alpha-aluminum fluoride (R-3c, no. 167), S_F defect / DFT-HSE06 (remark: the carriers may be the host's own; a charge may not be stable; a further charge may be stable; not checked against measurements) / upper limit of the stable charge-state range: 5 e
HZO (HfZrO4) (P21, no. 4), Sr_Zr defect, alloy with an ordered atomic arrangement / r2SCAN with HSE06 band edges (remark: the carriers may be the host's own; a charge may not be stable) / upper limit of the stable charge-state range: 2 e
hafnium silicate (HfSiO4) (I41/amd, no. 141), Cu_Si defect / r2SCAN with HSE06 band edges (remark: this method missed its lab check) / upper limit of the stable charge-state range: 1 e / lowest charge state that is stable: -3 e
InAl3As4 (P-43m), Ti on Al's site, an ordered alloy / r2SCAN with HSE06 band edges (remark: this method missed its lab check) / upper limit of the stable charge-state range: 1 e / lowest charge state that is stable: -1 e
Ge4SeS3 (P-1), Br on S's site, an ordered alloy, on the 2i site with 3 Ge neighbours at a mean 2.44 Å / DFT-HSE06 (remark: this method missed its lab check) / upper limit of the stable charge-state range: 1 e / lowest charge state that is stable: -1 e
indium nitride (InN), Cd_In defect / DD-RSH-CAM (remark: a further charge may be stable; this method missed its lab check) / upper limit of the stable charge-state range: 1 e